Calculated properties

YIrP (P$\bar{6}$m2, hexagonal) by PET-OMat-S (machine-learned potential) -> shear modulus (Hill average) 40.41 GPa, Young's modulus (Hill average) 110.6 GPa, elastic constant C11 239.7 GPa, elastic constant C12 182.1 GPa, elastic constant C13 90.47 GPa, elastic constant C33 150.7 GPa
Rh$_4$AuIn$_3$ (P4/mmm, tetragonal) by vdW-DF-cx -> density of states within about 0.2 eV of the Fermi level 0.554 states/eV per atom
SeO$_2$ (P2$_1$2$_1$2$_1$, orthorhombic), [100]–[001] shear strain: +2.4% by B1WC -> calculated smallest direct gap 4.768 eV
Ni5PbGe (P4/mmm) by MACE-MPA-0 (machine-learned potential) -> formation energy 0.00 eV/atom
W$_2$Re$_3$S$_6$Se$_4$ (Cm, monoclinic) by r2SCAN+D3(BJ) -> lattice constant a 15.74 Å, lattice constant b 3.168 Å, lattice constant c 11.37 Å, density 8.417 g/cm³, mean distance to the nearest neighbour 2.414 Å, β of the conventional cell 92.74 °
MgCd$_5$Te$_6$ (C222, orthorhombic) by DFT-HSE06 -> lattice constant a 6.542 Å, lattice constant b 19.64 Å, lattice constant c 6.547 Å, density 5.339 g/cm³, mean distance to the nearest neighbour 2.822 Å
SrLa$_2$Cu$_3$Ag$_3$ (P$\bar{6}$2m, hexagonal), +1.6% [11$\bar{2}$0] uniaxial strain by DFT-r2SCAN -> density of states within about 0.2 eV of the Fermi level 0.625 states/eV per atom, energy relative to the unstrained cell 0.750 meV/atom, uniaxial stress, positive in tension 0.598 GPa
Ga3AlPAs3 (P3m1), +2% biaxial strain in the (10-10) plane by DFT-PBEsol -> electron effective mass 0.05 m_e
Sc$_5$AgAu$_4$ (P4/mmm, tetragonal) by DFT-r2SCAN -> formation energy -0.76 eV/atom
Hf$_2$SnS$_5$Te (P3m1, trigonal), ε$_{biax}$ = +1.5% in the (0001) plane by rev-vdW-DF2 -> volume 24.0 Å³/atom
PdTe6Br2 (P-1) by rev-vdW-DF2 -> formation energy -0.19 eV/atom
IrNi$_3$Cu$_4$ (Cmm2, orthorhombic) by BEEF-vdW -> magnetic moment 0.18 μB/atom
VMnPt₄Al₂ (P4mm, tetragonal), under +0.75% shear between [100] and [001] by DFT-PBEsol -> density of states within about 0.4 eV of the Fermi level 0.685 states/eV per atom, largest spin moment on one atom 3.601 μB, energy relative to the unstrained cell 0.224 meV/atom, shear stress 0.679 GPa
Sc$_4$BiSe$_3$ (Pmmm, orthorhombic) by DFT-PBEsol -> formation energy -1.39 eV/atom
Zr$_3$Ru$_3$Si$_2$Ge (P$\bar{6}$2c, hexagonal) by DFT-r2SCAN -> calculated band gap 0.00 eV
Sc$_2$SeTe$_2$ (R$\bar{3}$m, rhombohedral), ε$_{biax}$ = +1.6% in the (0001) plane by DFT-HSE06 -> calculated band gap 0.99 eV